Calculated properties

thermal atomic layer deposition of ruthenium on Ru(0001) with RuCp(CO)2Me as the precursor and N2O as the co-reactant, doses: 10 Pa for 2 s then 100 Pa for 10 s, with 5 s purges by a mean-field microkinetic model on r2SCAN+rVV10//rev-vdW-DF2 (worse than guessing on published processes) (remark: this model missed its lab check; the model has no sink for the precursor's carbon, so any that stays limits growth; no sign that the precursor is stable) => highest temperature of the ALD window (scanned from 50 to 400 °C) 400 °C